Task: estimate the r²SCAN+rVV10 result for tetragonal Ag$_{3}$MnF$_{7}$ (space group P4/mbm).
Answer: atomic volume 12.8 Å³/atom

Task: estimate the r²SCAN+U result for the (100) triclinic Fe$_{7}$(BP$_{4}$O$_{16}$)(PO$_{4}$)$_{4}$ surface (space group P1).
Answer: surface energy 0.55 J m⁻²

Q: What does G0W0 from r²SCAN give for orthorhombic TlScO$_{2}$ (space group Pmmn)?
A: The calculated G0W0 band gap is 1.43 eV.

Task: estimate the r²SCAN result for tetragonal KSrNb$_{2}$O$_{6}$ (space group P4/mmm).
Answer: total magnetic moment per atom 0.00 μB/atom

Q: What does r²SCAN+rVV10 give for the (110) tetragonal LiZnAsO$_{4}$ surface (space group I$\bar{4}$)?
A: The surface energy is 0.84 J m⁻².

Task: estimate the r²SCAN result for LiNbO3-type magnesium metatitanate (space group R3c).
Answer: shear modulus G 90 GPa and elastic modulus (E) 230 GPa

Q: What does r²SCAN give for Ti2GaSb3 (space group P-4m2) (remark: with spin-orbit coupling)?
A: The formation energy with respect to competing phases is 41 meV atom⁻¹.

Q: What does r²SCAN give for hexagonal Ca$_{2}$La$_{3}$Ge$_{3}$ (space group P6$_{3}$/mcm)?
A: The atomic volume is 29.4 Å³/atom.

Task: estimate the r²SCAN result for monoclinic Ba$_{16}$Zr$_{3}$Ti$_{12}$MoO$_{48}$ (space group Cm).
Answer: maximum local magnetic moment 0.92 μB, magnetic polarization J 0.00 T and magnetic energy difference ΔE = E$_{other}$ − E$_{FM}$ (lowest-energy other order) -3 meV per magnetic atom

Q: What does HSE give for monoclinic Zn$_{2}$Sn$_{2}$Sb$_{3}$P (space group C2)?
A: The calculated direct band gap is 0.64 eV.

Task: estimate the r²SCAN+rVV10 result for orthorhombic Ba$_{2}$Ga$_{3}$Ge (space group Pmm2).
Answer: shear modulus G 38 GPa and elastic modulus (E) 89 GPa

Task: estimate the r²SCAN+rVV10 result for orthorhombic Rb$_{2}$WSe$_{4}$ (rubidium tetraselenotungstate) (space group Pnma).
Answer: ΔE$_{f}$ -0.98 eV atom⁻¹